Relaxed structures from a DFT study of B on Ga's site at the As core of the Lomer edge dislocation in GaAs (F-43m)

They can include metastable forms and reference structures, such as a clean host or a free molecule. Learned potentials proposed many of the starting structures, and made any amorphous part.

The defect in the dipole's cell (As280BGa279, charge -2), relaxed in r2SCAN:
560
Lattice="19.9079 -20.1493 -2.0116 19.9108 20.1493 1.9971 0 0 16.0337" pbc="T T T"
Ga 19.945 -17.999 -0.008
As 22.04 -16.564 -0.011
As 18.078 -16.494 -0.007
Ga 24.431 -12.287 -0.01
Ga 20.441 -12.242 -0.005
Ga 16.534 -12.147 -0.002
Ga 12.579 -12.044 0.039
As 26.508 -10.893 -0.012
As 18.522 -10.757 -0.005
As 22.456 -10.807 -0.007
As 10.615 -10.67 -0.006
As 14.594 -10.728 0.023
Ga 8.633 -6.676 -0.002
Ga 12.598 -6.675 -0.004
Ga 16.496 -6.571 -0.005
Ga 20.375 -6.474 -0.008
Ga 24.395 -6.462 -0.011
Ga 28.489 -6.389 -0.011
Ga 32.563 -6.389 -0.012
As 10.615 -5.363 -0.004
As 6.727 -5.225 -0.003
As 14.504 -5.225 -0.005
As 18.354 -5.044 -0.007
As 22.325 -5.026 -0.009
As 26.372 -4.973 -0.01
As 34.678 -4.972 -0.017
As 30.525 -4.87 -0.013
Ga 9.399 -1.239 -0.004
Ga 11.834 -1.239 -0.004
Ga 5.551 -0.822 -0.002
Ga 15.681 -0.821 -0.005
Ga 1.538 -0.739 0
Ga 19.694 -0.74 -0.007
Ga 23.737 -0.694 -0.005
Ga 37.315 -0.692 -0.015
Ga 27.807 -0.587 0.006
Ga 33.243 -0.586 0.005
As 19.553 -19.403 1.995
Ga 18.256 -15.083 1.998
Ga 22.238 -15.14 1.994
As 20.306 -13.664 1.997
As 24.333 -13.742 1.993
As 16.41 -13.523 1.997
Ga 18.53 -9.361 1.997
Ga 22.465 -9.359 1.996
Ga 26.505 -9.403 1.992
Ga 10.615 -9.332 2
Ga 14.618 -9.345 1.999
As 8.607 -8.017 2.001
As 12.623 -8.016 1.999
As 16.57 -7.943 1.998
As 20.472 -7.9 1.996
As 24.473 -7.925 1.994
As 28.507 -7.888 1.993
Ga 10.615 -4.03 2
Ga 6.843 -3.863 2.001
Ga 14.389 -3.863 1.999
Ga 18.163 -3.628 1.998
Ga 22.138 -3.593 1.995
Ga 26.237 -3.513 1.994
Ga 34.813 -3.512 1.987
Ga 30.526 -3.368 1.993
As 8.791 -2.513 2
As 12.44 -2.514 2
As 5.119 -2.215 2.002
As 16.113 -2.215 1.999
As 20.05 -2.148 1.996
As 24.064 -2.117 1.997
As 36.987 -2.115 1.987
As 28.223 -2.006 1.99
As 32.826 -2.006 1.99
Ga 8.183 1.91 2.002
Ga 13.05 1.91 2
Ga 4.053 2.101 2.004
Ga 17.181 2.101 1.998
Ga 21.197 2.148 2
Ga 25.112 2.213 1.996
Ga 35.94 2.214 1.993
Ga 32.233 2.734 2.043
As 10.617 3.104 2.001
As 6.24 3.467 2.002
As 14.993 3.467 1.999
As 19.102 3.584 2
As 23.062 3.655 1.995
As 26.766 3.933 1.999
As 34.284 3.933 1.995
Ga 8.601 7.716 2.001
Ga 12.634 7.717 2
Ga 16.712 7.861 2
Ga 20.7 7.908 1.998
Ga 24.607 8.002 2.001
Ga 28.562 8.105 2.038
As 10.617 9.238 2
As 14.634 9.256 2.001
As 18.686 9.342 1.997
As 22.619 9.392 1.999
As 26.547 9.42 2.023
Ga 24.647 13.578 1.996
Ga 16.748 13.689 1.997
Ga 20.767 13.675 1.997
As 18.817 15.124 1.998
As 22.788 15.105 1.996
Ga 28.817 2.733 2.051
As 30.525 4.393 2.226
Ga 19.945 -18 3.998
As 22.04 -16.565 3.998
As 18.079 -16.494 4.003
Ga 24.43 -12.287 3.997
Ga 20.441 -12.242 3.999
Ga 16.534 -12.147 3.996
Ga 12.579 -12.044 3.96
As 26.508 -10.894 3.996
As 18.522 -10.757 3.998
As 22.455 -10.807 3.999
As 10.615 -10.67 4.007
As 14.594 -10.728 3.974
Ga 8.633 -6.676 4.005
Ga 12.598 -6.675 4.003
Ga 16.496 -6.571 4.002
Ga 20.375 -6.474 4
Ga 24.395 -6.462 3.999
Ga 28.487 -6.39 3.998
Ga 32.564 -6.391 3.996
As 10.615 -5.363 4.005
As 6.727 -5.226 4.005
As 14.504 -5.225 4.003
As 18.354 -5.044 4.002
As 22.325 -5.026 3.999
As 26.372 -4.973 4.001
As 34.679 -4.972 3.993
As 30.525 -4.873 3.997
Ga 9.399 -1.239 4.005
Ga 11.834 -1.239 4.005
Ga 5.551 -0.822 4.006
Ga 15.681 -0.822 4.003
Ga 1.538 -0.741 4.008
Ga 19.695 -0.741 4.001
Ga 23.737 -0.697 4.002
Ga 37.316 -0.695 3.992
Ga 27.788 -0.635 3.998
Ga 33.261 -0.633 3.997
As 7.75 0.528 4.006
As 13.483 0.528 4.004
As 3.677 0.697 4.008
As 17.555 0.697 4.001
As 21.589 0.745 4.003
As 25.612 0.837 3.999
As 35.44 0.838 3.996
As 29.281 1.318 4
As 31.77 1.32 3.994
Ga 10.617 4.631 4.005
Ga 6.397 4.911 4.006
Ga 14.837 4.911 4.003
Ga 18.904 5.009 4.004
Ga 22.885 5.066 4
Ga 26.769 5.308 4
Ga 34.282 5.309 3.995
B 30.526 5.537 3.997
As 8.58 6.21 4.005
As 12.654 6.21 4.004
As 16.809 6.407 4.004
As 20.836 6.485 4
As 24.731 6.626 4.001
As 28.768 6.676 3.998
As 32.284 6.677 3.997
Ga 10.617 10.745 4.004
Ga 14.637 10.747 4.005
Ga 18.678 10.79 4.001
Ga 22.611 10.789 4.001
Ga 26.523 10.803 3.999
As 16.669 12.225 4.002
As 20.67 12.249 4.001
As 24.572 12.206 3.999
As 12.636 12.261 4.004
Ga 22.979 16.521 4
Ga 19.005 16.557 4.002
As 21.093 18.002 4.001
As 30.525 4.393 5.769
Ga 28.817 2.734 5.95
Ga 32.233 2.733 5.945
As 19.554 -19.402 6.003
Ga 18.304 -15.083 6.006
Ga 22.258 -15.141 6.002
As 20.338 -13.66 6.005
As 24.346 -13.74 6.002
As 16.476 -13.519 6.004
Ga 14.603 -9.37 5.984
Ga 18.528 -9.363 6.002
Ga 22.463 -9.36 6.004
Ga 26.505 -9.403 6
Ga 10.615 -9.333 6.011
As 8.607 -8.021 6.007
As 12.623 -8.02 6.005
As 16.558 -7.958 5.996
As 20.47 -7.902 6.003
As 24.473 -7.926 6.003
As 28.507 -7.888 6.002
Ga 10.616 -4.032 6.01
Ga 6.843 -3.864 6.01
Ga 14.389 -3.864 6.008
Ga 18.164 -3.628 6.006
Ga 22.138 -3.593 6.004
Ga 26.237 -3.513 6.007
Ga 34.813 -3.512 6
Ga 30.526 -3.368 6.002
As 8.791 -2.514 6.009
As 12.44 -2.515 6.009
As 5.119 -2.216 6.011
As 16.113 -2.216 6.007
As 20.05 -2.148 6.005
As 24.064 -2.117 6.007
As 36.987 -2.116 5.997
As 28.223 -2.007 6.005
As 32.826 -2.006 6.004
Ga 8.183 1.909 6.01
Ga 13.05 1.909 6.008
Ga 4.053 2.101 6.012
Ga 17.181 2.101 6.005
Ga 21.196 2.148 6.006
Ga 25.112 2.213 6.002
Ga 35.94 2.214 5.999
As 10.617 3.104 6.009
As 6.24 3.467 6.011
As 14.993 3.467 6.007
As 19.101 3.584 6.008
As 23.062 3.654 6.005
As 26.766 3.933 6
As 34.284 3.933 5.995
Ga 8.601 7.716 6.008
Ga 12.634 7.716 6.008
Ga 16.712 7.861 6.007
Ga 20.701 7.907 6.002
Ga 24.607 8.002 6
Ga 28.562 8.105 5.958
As 10.617 9.237 6.008
As 14.635 9.255 6.009
As 18.687 9.342 6.004
As 22.619 9.392 6.002
As 26.547 9.42 5.975
Ga 24.647 13.578 6.003
Ga 16.748 13.688 6.007
Ga 20.767 13.675 6.005
As 18.817 15.124 6.006
As 22.788 15.105 6.004
Ga 30.526 5.561 7.905
Ga 19.95 -18.001 8.007
As 22.046 -16.564 8.006
As 18.088 -16.491 8.011
Ga 24.436 -12.286 8.006
Ga 20.451 -12.239 8.009
Ga 16.546 -12.144 8.008
Ga 12.623 -11.993 8.01
As 26.511 -10.892 8.006
As 18.533 -10.753 8.009
As 22.463 -10.804 8.01
As 10.615 -10.678 8.013
As 14.631 -10.69 8.008
Ga 8.63 -6.68 8.013
Ga 12.6 -6.679 8.011
Ga 16.491 -6.581 8.002
Ga 20.375 -6.476 8.008
Ga 24.395 -6.462 8.008
Ga 28.489 -6.389 8.007
Ga 32.563 -6.39 8.005
As 10.615 -5.369 8.011
As 6.727 -5.228 8.013
As 14.504 -5.228 8.011
As 18.35 -5.05 8.006
As 22.325 -5.027 8.008
As 26.372 -4.974 8.011
As 34.679 -4.972 8.004
As 30.525 -4.87 8.007
Ga 9.399 -1.24 8.014
Ga 11.834 -1.24 8.014
Ga 5.551 -0.823 8.015
Ga 15.681 -0.822 8.011
Ga 1.539 -0.741 8.017
Ga 19.694 -0.742 8.01
Ga 23.736 -0.694 8.01
Ga 37.315 -0.692 8
Ga 27.806 -0.587 7.99
Ga 33.243 -0.586 7.989
As 7.75 0.527 8.014
As 13.482 0.527 8.012
As 3.678 0.697 8.016
As 17.554 0.697 8.009
As 21.587 0.746 8.011
As 25.609 0.844 8.007
As 35.443 0.846 8.004
As 29.283 1.397 7.969
As 31.766 1.396 7.964
Ga 10.617 4.631 8.013
Ga 6.405 4.911 8.014
Ga 14.829 4.911 8.011
Ga 18.884 5.008 8.012
Ga 22.837 5.065 8.009
Ga 26.679 5.301 8.006
Ga 34.372 5.302 8.001
As 8.584 6.21 8.013
As 12.65 6.211 8.012
As 16.796 6.409 8.013
As 20.804 6.49 8.008
As 24.664 6.63 8.007
As 28.521 6.828 7.999
As 32.53 6.828 7.997
Ga 10.617 10.745 8.013
Ga 14.638 10.746 8.013
Ga 18.679 10.789 8.009
Ga 22.614 10.787 8.006
Ga 26.538 10.779 7.985
As 16.67 12.224 8.011
As 20.672 12.248 8.008
As 24.584 12.191 7.997
As 12.636 12.26 8.013
Ga 22.979 16.521 8.008
Ga 19.005 16.557 8.011
As 21.093 18.001 8.01
As 19.556 -19.403 10.011
Ga 18.308 -15.082 10.014
Ga 22.261 -15.141 10.011
As 20.341 -13.659 10.014
As 24.348 -13.74 10.01
As 16.48 -13.517 10.014
Ga 18.534 -9.361 10.014
Ga 22.468 -9.357 10.015
Ga 26.508 -9.401 10.01
Ga 10.615 -9.338 10.017
Ga 14.623 -9.344 10.016
As 8.606 -8.022 10.018
As 12.624 -8.021 10.016
As 16.574 -7.941 10.015
As 20.474 -7.899 10.014
As 24.476 -7.922 10.014
As 28.508 -7.885 10.012
Ga 10.616 -4.036 10.017
Ga 6.842 -3.866 10.018
Ga 14.39 -3.866 10.016
Ga 18.161 -3.636 10.014
Ga 22.139 -3.593 10.012
Ga 26.244 -3.499 10.008
Ga 34.806 -3.498 10.002
Ga 30.526 -3.354 10.006
As 8.791 -2.518 10.017
As 12.44 -2.519 10.017
As 5.118 -2.217 10.019
As 16.113 -2.217 10.015
As 20.046 -2.153 10.013
As 24.064 -2.114 10.014
As 36.987 -2.113 10.004
As 28.229 -1.982 9.999
As 32.821 -1.981 9.998
Ga 8.184 1.909 10.018
Ga 13.049 1.909 10.016
Ga 4.056 2.1 10.02
Ga 17.177 2.101 10.014
Ga 21.191 2.147 10.015
Ga 25.106 2.219 10.012
Ga 35.946 2.22 10.009
Ga 28.795 2.69 10.006
Ga 32.255 2.69 10
As 10.617 3.104 10.017
As 6.243 3.467 10.019
As 14.99 3.467 10.015
As 19.096 3.584 10.017
As 23.052 3.657 10.013
As 26.764 3.934 10.012
As 34.286 3.934 10.007
As 30.525 4.293 9.964
Ga 8.602 7.716 10.017
Ga 12.632 7.717 10.017
Ga 16.707 7.862 10.017
Ga 20.69 7.91 10.013
Ga 24.594 8.005 10.012
Ga 28.518 8.155 10.009
As 10.617 9.239 10.018
As 14.631 9.257 10.018
As 18.679 9.345 10.014
As 22.608 9.396 10.013
As 26.51 9.459 10.008
Ga 24.651 13.568 10.003
Ga 16.748 13.688 10.016
Ga 20.768 13.674 10.013
As 18.818 15.123 10.015
As 22.792 15.099 10.009
Ga 19.95 -18.001 12.015
As 22.045 -16.565 12.014
As 18.089 -16.491 12.018
Ga 24.436 -12.287 12.015
Ga 20.451 -12.239 12.019
Ga 16.546 -12.144 12.019
Ga 12.623 -11.993 12.023
As 26.511 -10.892 12.014
As 18.533 -10.754 12.019
As 22.462 -10.805 12.018
As 10.615 -10.678 12.022
As 14.631 -10.69 12.023
Ga 8.63 -6.68 12.023
Ga 12.601 -6.679 12.021
Ga 16.492 -6.58 12.028
Ga 20.376 -6.475 12.019
Ga 24.4 -6.454 12.016
Ga 28.49 -6.382 12.015
Ga 32.561 -6.382 12.014
As 10.615 -5.369 12.023
As 6.726 -5.228 12.023
As 14.505 -5.227 12.021
As 18.351 -5.049 12.023
As 22.325 -5.025 12.017
As 26.377 -4.96 12.018
As 34.673 -4.959 12.011
As 30.525 -4.859 12.014
Ga 9.399 -1.241 12.02
Ga 11.834 -1.241 12.02
Ga 5.552 -0.823 12.023
Ga 15.68 -0.823 12.019
Ga 1.54 -0.742 12.024
Ga 19.692 -0.743 12.016
Ga 23.736 -0.693 12.019
Ga 37.316 -0.691 12.009
Ga 27.799 -0.61 12.014
Ga 33.25 -0.609 12.014
As 7.75 0.527 12.022
As 13.482 0.527 12.02
As 3.679 0.696 12.024
As 17.553 0.697 12.017
As 21.586 0.745 12.019
As 25.609 0.843 12.015
As 35.443 0.845 12.013
As 29.281 1.356 12.017
As 31.768 1.356 12.011
Ga 10.617 4.631 12.021
Ga 6.406 4.911 12.023
Ga 14.828 4.911 12.02
Ga 18.881 5.008 12.02
Ga 22.832 5.066 12.017
Ga 26.673 5.302 12.017
Ga 34.378 5.302 12.012
Ga 30.526 5.56 12.014
As 8.584 6.21 12.022
As 12.649 6.211 12.021
As 16.794 6.409 12.021
As 20.8 6.49 12.017
As 24.66 6.631 12.017
As 28.518 6.826 12.015
As 32.533 6.827 12.013
Ga 10.618 10.747 12.022
Ga 14.635 10.749 12.023
Ga 18.674 10.792 12.019
Ga 22.608 10.789 12.018
Ga 26.518 10.805 12.016
As 16.666 12.228 12.022
As 20.667 12.25 12.018
As 24.567 12.208 12.016
As 12.634 12.264 12.023
Ga 22.982 16.513 12.017
Ga 19.004 16.558 12.019
As 21.097 17.997 12.018
As 19.553 -19.401 14.021
Ga 18.304 -15.083 14.023
Ga 22.258 -15.141 14.019
As 20.337 -13.66 14.023
As 24.346 -13.741 14.019
As 16.476 -13.519 14.024
Ga 14.603 -9.369 14.047
Ga 18.528 -9.362 14.025
Ga 22.464 -9.359 14.022
Ga 26.506 -9.401 14.018
Ga 10.615 -9.333 14.023
As 8.607 -8.021 14.029
As 12.623 -8.02 14.027
As 16.558 -7.958 14.034
As 20.47 -7.901 14.023
As 24.474 -7.924 14.019
As 28.507 -7.886 14.017
Ga 10.615 -4.031 14.024
Ga 6.843 -3.864 14.027
Ga 14.389 -3.863 14.025
Ga 18.165 -3.627 14.023
Ga 22.14 -3.591 14.021
Ga 26.245 -3.499 14.027
Ga 34.806 -3.498 14.02
Ga 30.526 -3.354 14.022
As 8.791 -2.514 14.025
As 12.44 -2.515 14.025
As 5.119 -2.216 14.027
As 16.113 -2.215 14.024
As 20.05 -2.147 14.022
As 24.065 -2.113 14.024
As 36.986 -2.112 14.014
As 28.229 -1.981 14.03
As 32.82 -1.981 14.029
Ga 8.185 1.909 14.026
Ga 13.049 1.909 14.024
Ga 4.056 2.1 14.029
Ga 17.177 2.1 14.022
Ga 21.191 2.147 14.023
Ga 25.106 2.219 14.019
Ga 35.946 2.22 14.016
Ga 28.795 2.69 14.029
Ga 32.255 2.69 14.022
As 10.617 3.103 14.025
As 6.243 3.467 14.027
As 14.99 3.467 14.024
As 19.096 3.584 14.024
As 23.052 3.657 14.02
As 26.764 3.934 14.021
As 34.286 3.934 14.016
Ga 8.602 7.716 14.026
Ga 12.632 7.716 14.026
Ga 16.707 7.862 14.025
Ga 20.691 7.91 14.022
Ga 24.594 8.005 14.023
Ga 28.518 8.155 14.021
As 10.617 9.238 14.026
As 14.632 9.257 14.026
As 18.679 9.344 14.022
As 22.609 9.396 14.023
As 26.51 9.459 14.024
Ga 24.65 13.569 14.029
Ga 16.743 13.696 14.025
Ga 20.766 13.675 14.024
As 18.817 15.125 14.024
As 22.791 15.1 14.025
As 30.525 4.293 14.064
As 7.75 0.528 16.031
As 13.483 0.528 16.029
As 3.678 0.697 16.034
As 17.555 0.698 16.026
As 21.588 0.747 16.029
As 25.609 0.844 16.024
As 35.443 0.846 16.021
Ga 10.617 4.631 16.03
Ga 6.405 4.91 16.031
Ga 14.829 4.91 16.028
Ga 18.884 5.008 16.029
Ga 22.837 5.065 16.025
Ga 26.679 5.301 16.027
Ga 34.372 5.301 16.022
As 8.584 6.21 16.03
As 12.65 6.21 16.029
As 16.796 6.408 16.03
As 20.804 6.489 16.026
As 24.664 6.63 16.027
As 28.521 6.827 16.031
As 32.53 6.828 16.03
Ga 10.618 10.747 16.029
Ga 14.637 10.748 16.03
Ga 18.678 10.79 16.027
Ga 22.614 10.787 16.029
Ga 26.538 10.779 16.047
As 16.669 12.226 16.026
As 20.671 12.248 16.028
As 24.584 12.191 16.035
As 12.635 12.263 16.028
Ga 22.978 16.522 16.026
Ga 19.003 16.559 16.028
As 21.093 18.002 16.027
As 29.283 1.397 16.064
As 31.766 1.397 16.058
Ga 30.526 5.561 16.123
